amorphous H50Si20C15N15 at 2.166 g/cm³
functional: r²SCAN+rVV10
remark: a learned potential made the glass
Young's modulus: 108 GPa
mean bond length: 1.781 Å
formation energy: -0.311 eV/atom
pressure: 9.0 GPa